Task: estimate the DFT (r2SCAN) result for dilute-limit Li incorporation in hexagonal N4Ta3Ti (P-6m2).
Answer: ΔH_sol(Li on Ta site) -0.04 eV, enthalpy of solution of Li substituting for Ta at the solubility limit 1.69 eV and misfit volume of substitutional lithium on the tantalum sublattice -2.8 Å³